First-principles data

At the LAK + Landauer transport level, P on the Ru site at the Σ3 (112)[1-10] symmetric tilt grain boundary of CsCl-type RuAl (solute concentration per unit boundary area: 2.29 nm⁻²) (remark: the same calculation in r2SCAN missed its lab check on pure metals' clean boundaries; the solute changed the boundary's structure; may not be converged) shows a change in specific resistance relative to the clean grain boundary of 0.659 fΩ m², an area-normalized resistance of 1.36 fΩ m², a mean electron reflection probability of 64.9 % and a conductance per area from the Landauer formula of 0.4789 ×10¹⁵ S/m².
According to r²SCAN + Landauer transport, the N impurity in a Σ7 [-111](321) symmetric tilt boundary of BCC Mo (interstitial solute, areal density 5.38 nm⁻²) (remark: this method missed its lab check on pure metals' clean boundaries; the solute changed the boundary's structure; may not be converged) has a change in specific resistance relative to the clean grain boundary of 0.317 fΩ m², an area-normalized resistance of 1.08 fΩ m², a mean electron reflection probability of 56.4 % and a conductance per area from the Landauer formula of 0.5203 ×10¹⁵ S/m².
According to LAK + Landauer transport, Cl at the symmetric tilt GB in hcp Ru with boundary plane (11-21) and tilt axis [1-100] (sitting substitutionally on Ru positions, solute excess counted as 2.39 solute atoms per nm²) (remark: the same calculation in r2SCAN missed its lab check on pure metals' clean boundaries) has a change in specific resistance relative to the clean grain boundary of 0.171 fΩ m², an area-normalized resistance of 0.569 fΩ m², a mean electron reflection probability of 47.2 % and a conductance per area from the Landauer formula of 0.8291 ×10¹⁵ S/m².
At the LAK + Landauer transport level, O at the Σ9 symmetric tilt GB in fcc Cu with boundary plane (221) and tilt axis [1-10] (interstitial solute, areal density 2.61 nm⁻²) (remark: the same calculation in r2SCAN missed its lab check on pure metals' clean boundaries) shows a change in specific resistance relative to the clean grain boundary of 0.278 fΩ m², an area-normalized resistance of 0.531 fΩ m², a mean electron reflection probability of 37.7 % and a conductance per area from the Landauer formula of 0.7093 ×10¹⁵ S/m².
At the LDA + Landauer transport level, manganese at a coherent Σ3 (111)[1-10] twin boundary in face-centered cubic rhodium (sitting substitutionally on Rh positions, solute excess counted as 3.2 solute atoms per nm²) (remark: the same calculation in r2SCAN missed its lab check on pure metals' clean boundaries; what a magnetic solute adds depends strongly on the functional; may not be converged) shows a change in specific resistance relative to the clean grain boundary of 0.0913 fΩ m², an area-normalized resistance of 0.169 fΩ m², a mean electron reflection probability of 27.1 % and a conductance per area from the Landauer formula of 1.607 ×10¹⁵ S/m².
At the LAK + Landauer transport level, interstitial F at the Σ7 (321)[-111] symmetric tilt grain boundary in CsCl-type NiAl (solute concentration per unit boundary area: 3.26 nm⁻²) (remark: the same calculation in r2SCAN missed its lab check on pure metals' clean boundaries; the solute changed the boundary's structure; may not be converged) shows a change in specific resistance relative to the clean grain boundary of 0.226 fΩ m², an area-normalized resistance of 1.02 fΩ m², a mean electron reflection probability of 51.5 % and a conductance per area from the Landauer formula of 0.5062 ×10¹⁵ S/m².
At the LAK + Landauer transport level, B at the Σ3 (112)[1-10] symmetric tilt grain boundary in fcc Ir (interstitial, 1.38 solute atoms per nm²) (remark: the same calculation in r2SCAN missed its lab check on pure metals' clean boundaries; may not be converged) shows a change in specific resistance relative to the clean grain boundary of -0.034 fΩ m², an area-normalized resistance of 0.569 fΩ m², a mean electron reflection probability of 52.8 % and a conductance per area from the Landauer formula of 0.9271 ×10¹⁵ S/m².
At the r²SCAN + Landauer transport level, chlorine substituted for nickel at the (111) twin boundary in MnP-structured NiSi (solute concentration per unit boundary area: 0.88 nm⁻²) (remark: this method missed its lab check on pure metals' clean boundaries; may not be converged) shows a change in specific resistance relative to the clean grain boundary of 0.050 fΩ m², an area-normalized resistance of 1.60 fΩ m², a mean electron reflection probability of 49.6 % and a conductance per area from the Landauer formula of 0.3088 ×10¹⁵ S/m².
According to r²SCAN + Landauer transport, O at the asymmetric 82° grain boundary (-1 3 -2)/(-1 0 1) in C54 TiSi2 (lowest arrangement found, 4.97 solute atoms per nm², with a the shortest axis and c the longest) (remark: this method missed its lab check on pure metals' clean boundaries; the solute changed the boundary's structure; a lower structure may exist) has a change in specific resistance relative to the clean grain boundary of 0.4 fΩ m², an area-normalized resistance of 2.41 fΩ m², an average reflection probability R for electrons incident from the (-1 3 -2) grain of 60.1 %, an average reflection probability R for electrons incident from the (-1 0 1) grain of 61.0 % and a conductance per area from the Landauer formula of 0.2513 ×10¹⁵ S/m².
At the r²SCAN + Landauer transport level, θ-CuAl2 (101)[010] STGB containing Cu substituted for Al (solute concentration per unit boundary area: 4.34 nm⁻²) (remark: this method missed its lab check on pure metals' clean boundaries; a lower structure of the clean boundary exists; may not be converged) shows a change in specific resistance relative to the clean grain boundary of -0.066 fΩ m², an area-normalized resistance of 0.602 fΩ m², a mean electron reflection probability of 37.0 % and a conductance per area from the Landauer formula of 0.6151 ×10¹⁵ S/m².
At the r²SCAN + Landauer transport level, interstitial H at the Σ5 (310)[001] symmetric tilt grain boundary in fluorite CoSi2 (solute concentration per unit boundary area: 1.12 nm⁻²) (remark: this method missed its lab check on pure metals' clean boundaries; a lower structure may exist; may not be converged) shows a change in specific resistance relative to the clean grain boundary of 0.16 fΩ m², an area-normalized resistance of 2.51 fΩ m², a mean electron reflection probability of 66.7 % and a conductance per area from the Landauer formula of 0.2651 ×10¹⁵ S/m².
According to PBEsol + Landauer transport, S at the asymmetric 60° grain boundary (-9 3 4)/(-5 -1 20) in C11b MoSi2 (most stable arrangement found, 3.32 solute atoms per nm²) (remark: the same calculation in r2SCAN missed its lab check on pure metals' clean boundaries; the solute changed the boundary's structure; a lower structure may exist; sensitive to the cell, as the crystal has few channels) has a change in specific resistance relative to the clean grain boundary of 11.9 fΩ m², an area-normalized resistance of 30.3 fΩ m², an average reflection probability R for electrons incident from the (-9 3 4) grain of 79.3 %, an average reflection probability R for electrons incident from the (-5 -1 20) grain of 83.0 % and a conductance per area from the Landauer formula of 0.02676 ×10¹⁵ S/m².